| Compound | Case | Theory | Remark | Hydrogen binding energy (positive when bound, relative to the free atom) for E$_{F}$ at the top of the valence band of amorphous In$_{3}$GaZn$_{2}$O$_{8}$ [eV] | Energy required to remove the H atom to a free atom, with the Fermi level at midgap of amorphous In$_{3}$GaZn$_{2}$O$_{8}$ [eV] | Detachment energy of hydrogen as a free atom when the Fermi level lies at the conduction band edge of amorphous In$_{3}$GaZn$_{2}$O$_{8}$ [eV] |
|---|---|---|---|---|---|---|
| Sn_In + H near the interface of amorphous HfO$_{2}$ on amorphous In$_{3}$GaZn$_{2}$O$_{8}$ | 3.1 angstroms inside the In$_{3}$GaZn$_{2}$O$_{8}$ (amorphous) from interface 1 | HISS | one site in one model; not checked against measurements | 5.35 | 3.75 | 2.16 |